Simulation summary

LDA run on Hg₃ZnS₂Te₂ (space group Pmm2), +2.4% biaxial strain parallel to (001) (remark: without LO-TO splitting) finished: top zone-centre optical mode = 253 1/cm